compound  functional  remark  energy of the triplet relative to the singlet [kJ/mol]
gaseous RhH(O)(CO)3  r²SCAN-D4//ωB97X-D3(BJ)  a species has a lower, rearranged form  48.5